Simulation summary

When the reaction NH3* → NH2* + H* on Mo(110) precovered with 1.7 acac per nm² (1.75 nm² cell, acac: acetylacetonate) is calculated with optB88-vdW//rev-vdW-DF2 (remark: the same calculation in rev-vdW-DF2 missed its lab check on clean surfaces' barriers; the search may have missed a lower arrangement of the layer), the activation barrier relative to the adsorbed reactant is 0.83 eV and the Ea,rev (from separately adsorbed products) is 1.88 eV.
We ran r2SCAN+rVV10//rev-vdW-DF2 on the reaction Ru(PhEt)(chd)* → Ru(chd)* + PhEt* on Ru(10-15) precovered with 5.9 CO per nm² (1.69 nm² cell, PhEt: ethylbenzene, chd: 1,3-cyclohexadiene) (remark: the same calculation in rev-vdW-DF2 missed its lab check on clean surfaces' barriers; a bond is so stretched that an adsorbate may be little more than its pieces; an adsorbate's ring lies on the surface, and has nearly left its metal) and found that its activation barrier relative to the adsorbed reactant is 0.09 eV.